* Li2TeF6 in P-31m: TASK calculated min. direct gap 5.507 eV
* Li4BaAs2 in R-3m: GW (G0W0@PBEsol) calculated min. direct gap 1.735 eV